{"compound": "Mg₁₆Ni₂₁O₄₀", "space_group": "C2/m", "system": "temperature: 300", "method": "r2SCAN+U", "remark": "without scattering by spins", "directionally averaged isotopically pure lattice thermal conductivity κ_lat at 300 K from the Boltzmann transport equation with r²SCAN+U [W/mK]": 12.19}